First-principles data

monoclinic BaSrFe4O8 (#4) by r2SCAN => calculated electronic band gap 2.6 eV
triclinic AgBiP2S6 (#2) by r2SCAN+D4 => magnetic moment per atom 0.0 Bohr magnetons per atom
trigonal CsBi2ClF6 (#164) by r2SCAN+rVV10 => formation energy -2.6 eV atom⁻¹
cubic Cs2CaMgCl6 (#225) by r2SCAN+rVV10 => calculated electronic band gap 6.2 eV
Os5ZnB4 (P-6m2) by PBE => cell volume per atom 11 Å3/atom
tetragonal Zn2GeS4 (#121) by PBE => cell volume per atom 22 Å3/atom
triclinic La2NiWO6 (#2) by r2SCAN+U => largest atomic magnetic moment 1.68 Bohr magnetons, J_s 0.00 T, lowest energy among non-FM spin configurations, referenced to FM -16 meV per magnetic atom
hexagonal EuAuBi (#186) by r2SCAN => largest atomic magnetic moment 6.88 Bohr magnetons, J_s 0.97 T, spin polarization ratio at the Fermi energy (absolute value) 68 %, lowest energy among non-FM spin configurations, referenced to FM 4 meV per magnetic atom
tetragonal EuYBrF4 (#139) by r2SCAN (remark: the magnetic order is undecided) => magnetic moment per atom 1.0 Bohr magnetons per atom
B2 ScPd by PBE => theoretical density 6.90 g/cm³, cohesion energy 4.81 eV atom⁻¹, density of states at the Fermi energy 0.68 per eV per atom
Ba2HfSnO6 (Fm-3m) by DD-RSH-CAM with spin-orbit coupling => calculated electronic band gap 7.5 eV
NaNbO2 (P63/mmc), element: Nb by r2SCAN+rVV10, harmonic => min ω_opt(Γ) (r2SCAN, < 0 if imaginary) 82 cm-1, highest optical phonon frequency at the Gamma point calculated with r2SCAN without LO/TO splitting 702 cm-1, lowest phonon frequency at cell-doubling wave vectors from r2SCAN (negative values denote imaginary modes) 54 cm-1, r2SCAN most negative phonon frequency (0 if no imaginary modes) 0 cm-1, maximum phonon energy ħω_max (r²SCAN) 710 cm-1, ⟨ω_ph⟩ (r2SCAN) 370 cm-1